At the r2SCAN+rVV10 with HSE06 band edges level, a copper interstitial defect (Cu_{i}) in ZnBr2 (zinc bromide) in I4_1/acd shows a PL band width W(300 K) for hole capture by the -1 state of 0.50 eV.